{"compound": "InGaZnO4 in a low-density amorphous state at 5.24 g/cm³", "system": "O atom (bonded to 2 In and 1 Zn at 1.89 to 2.06 Å), defect-free, quenched sample 3", "method": "LAK on r2SCAN geometries", "remark": "such values missed their lab check; a learned potential made the glass", "C_Q(¹⁷O) [MHz]": 3.62}